Simulation summary

Ca2N2Br [C2/c, no. 15]
functional: DFT (r2SCAN)
reflectance at 450 nm: 17 %
reflectance at 550 nm: 11 %
reflectance at 633 nm: 29 %
reflectance at 650 nm: 32 %

Al7AuCa2 [P4mm, no. 99]
functional: DFT (r2SCAN)
worst-axis resistivity scaling figure of merit ρ0 × λ: 132 ×10⁻¹⁶ Ω m²

bismuth titanate niobate [I4mm, no. 107]
functional: r2SCAN shifted to the HSE06 gap
long-wavelength limit of the optical refractive index n∞: 2.43
ε_inf: 5.92
real refractive index (589 nm): 2.53
birefringence in the long-wavelength limit: 0.091
optical birefringence at 589 nm: 0.107
Abbe value: 21

AgPd4P [C2/c, no. 15]
functional: DFT (r2SCAN)
reflectance at 450 nm: 48 %
reflectance at 550 nm: 51 %
reflectance at 633 nm: 53 %
reflectance at 650 nm: 53 %

C11H14O8 [P2_1, no. 4]
functional: r2SCAN+rVV10
shortest C–H distance: 1.09 Å
shortest C–O distance: 1.20 Å

CuYOS [Pmmn, no. 59]
functional: DFT (r2SCAN)
bulk modulus B0: 104 GPa

InSr2Ge2 [P4/mbm, no. 127]
functional: DFT (r2SCAN)
g(EF): 0.42 per eV per atom

CaSr2BaTe4 [P2/m, no. 10]
functional: r2SCAN+rVV10
formation enthalpy: -2.00 eV per atom

Hg2SiS4 [I-42m]
functional: r2SCAN+rVV10
rigidity modulus: 13.6 GPa
modulus of elasticity: 36.4 GPa
Poisson ratio: 0.34
mass density: 5.47 g/cm3
bulk modulus: 38.2 GPa
universal anisotropy index A^U: 1.3

Co7W [P-6m2, no. 187]
functional: DFT (r2SCAN)
W 5d partial density of states at the Fermi level per eV per W atom: 0.62
Co 3d partial density of states at the Fermi level per eV per Co atom: 0.91

Au4PdLa [F-43m, no. 216]
functional: DFT (r2SCAN)
La 5d partial density of states at the Fermi level per eV per La atom: 1.28
La 4f partial density of states at the Fermi level per eV per La atom: 0.095
Pd 4d partial density of states at the Fermi level per eV per Pd atom: 0.14
Au 5d partial density of states at the Fermi level per eV per Au atom: 0.15

In2MgBiO6 [R3, no. 146]
functional: hybrid DFT (HSE06)
computed minimum vertical gap between the valence and conduction bands: 1.17 eV
computed band gap with SOC: 0.77 eV